At the PBEsol ΔSCF on HSE06 geometries level, a Ge atom (bonded to 2 Ge at 2.45 to 2.46 Å and 1 Si at 2.52 Å; 2.1 Å from the defect's centre; 6.3 Å into the Si0.5Ge0.5 from the interface) at a Ge vacancy (charge 0; 7.8 Å into the Si0.5Ge0.5 from the interface) in a stack of epi-Si0.5Ge0.5 on (001) Si with no strain relaxation (remark: atoms' shifts narrowly missed their lab check; one small model of the interface) shows a Ge 2p core-level shift relative to the same atom in the defect-free structure of -0.20 eV, a ΔEB^initial(Ge 2p) vs. the same atom without the defect of 0.06 eV and a final-state term of ΔEB(Ge 2p) relative to the same atom in the defect-free model of -0.26 eV.